Simulation summary

* rhombohedral ordered Hg0.2Mg0.8Se0.4Te0.6 [R3m, no. 160]: MACE-MPA-0+D3(BJ) (machine-learned potential) Hill shear modulus 12.90 GPa, E_Hill 35.30 GPa, C11 67.39 GPa, C12 36.46 GPa, C13 30.77 GPa, C33 71.97 GPa
* Ru4Cu3Al3 [Cm]: PET-OMat-S (machine-learned potential) Hill shear modulus 58.74 GPa, E_Hill 158.3 GPa, ν (Hill average) 0.348, polycrystalline longitudinal elastic wave velocity vl 5.458 km s⁻¹, polycrystalline transverse sound velocity 2.638 km s⁻¹, Debye temperature (elastic) 372.6 K
* trigonal Hg2TlRbSb2 [P-3m1, no. 164]: vdW-DF2 Hill shear modulus 9.14 GPa, E_Hill 23.50 GPa, C11 43.01 GPa, C12 21.65 GPa, C13 10.05 GPa, C33 17.47 GPa
* rhombohedral Sr2TeCl2 [R-3m, no. 166], cell parameters taken from Sr2TeBr2: rev-vdW-DF2 Hill shear modulus 5.25 GPa, E_Hill 12.22 GPa, C11 39.40 GPa, C12 8.06 GPa, C13 -0.12 GPa
* tetragonal CuTiSiP [P4/nmm, no. 129]: MACE-MPA-0 (machine-learned potential) Hill shear modulus 77.37 GPa, E_Hill 191.0 GPa, C11 206.3 GPa, C12 87.22 GPa, C13 66.98 GPa, C33 222.3 GPa
* rhombohedral TlHgN3O6 [R3, no. 146]: SevenNet-l3i5 (machine-learned potential) Hill shear modulus 3.95 GPa, E_Hill 10.87 GPa, C11 16.63 GPa, C12 10.63 GPa, C13 15.54 GPa, C33 25.78 GPa
* Ni3InSn3 [Cm]: MACE-MPA-0 (machine-learned potential) Hill shear modulus 41.58 GPa, E_Hill 108.2 GPa, ν (Hill average) 0.301, polycrystalline longitudinal elastic wave velocity vl 4.177 km s⁻¹, polycrystalline transverse sound velocity 2.228 km s⁻¹, Debye temperature (elastic) 281.1 K
* tetragonal Pt4ScCa3 [P4/mmm, no. 123]: SevenNet-0 (machine-learned potential) Hill shear modulus 17.49 GPa, E_Hill 48.53 GPa, C11 80.67 GPa, C12 66.07 GPa, C13 64.33 GPa, C33 96.41 GPa
* tetragonal Ir2Cr [I4/mmm, no. 139]: SevenNet-0 (machine-learned potential) Hill shear modulus 53.99 GPa, E_Hill 152.1 GPa, C11 361.3 GPa, C12 251.6 GPa, C13 265.9 GPa, C33 273.3 GPa
* monoclinic W2Hf2C3 [C2/m, no. 12]: MACE-MPA-0 (machine-learned potential) Hill shear modulus 107.8 GPa, E_Hill 278.6 GPa, ν (Hill average) 0.292, polycrystalline longitudinal elastic wave velocity vl 5.115 km s⁻¹, polycrystalline transverse sound velocity 2.771 km s⁻¹, Debye temperature (elastic) 392.9 K
* rhombohedral In2LaKCl6 [R3, no. 146]: MACE-MPA-0 (machine-learned potential) Hill shear modulus 2.44 GPa, E_Hill 6.85 GPa, C11 19.37 GPa, C12 15.78 GPa, C13 8.40 GPa, C33 12.40 GPa
* RuFeZn4 [Pmmm]: SevenNet-0 (machine-learned potential) Hill shear modulus 17.98 GPa, E_Hill 50.99 GPa, ν (Hill average) 0.418, polycrystalline longitudinal elastic wave velocity vl 3.924 km s⁻¹, polycrystalline transverse sound velocity 1.476 km s⁻¹, Debye temperature (elastic) 206.8 K
* monoclinic Pt2CoFe3 [C2/m, no. 12]: EAM (force field) Hill shear modulus 46.34 GPa, E_Hill 128.3 GPa, ν (Hill average) 0.384, polycrystalline longitudinal elastic wave velocity vl 4.195 km s⁻¹, polycrystalline transverse sound velocity 1.820 km s⁻¹, Debye temperature (elastic) 265.9 K
* orthorhombic HgCdMgSe3 [C2221, no. 20], cell parameters taken from MgCdHgS3: PBEsol Hill shear modulus 12.71 GPa, E_Hill 35.08 GPa, ν (Hill average) 0.381, polycrystalline longitudinal elastic wave velocity vl 3.170 km s⁻¹, polycrystalline transverse sound velocity 1.391 km s⁻¹
* rhombohedral OsV3Hf2 [R-3m, no. 166]: MACE-MPA-0 (machine-learned potential) Hill shear modulus 56.83 GPa, E_Hill 153.7 GPa, C11 240.0 GPa, C12 133.8 GPa, C13 134.1 GPa, C33 275.3 GPa
* rhombohedral AlCr2LuO6 [R3, no. 146], cell parameters taken from ScCr2AlO6: HSE06 Hill shear modulus 113.0 GPa, E_Hill 295.4 GPa, C11 418.9 GPa, C12 214.4 GPa, C13 175.2 GPa, C33 348.2 GPa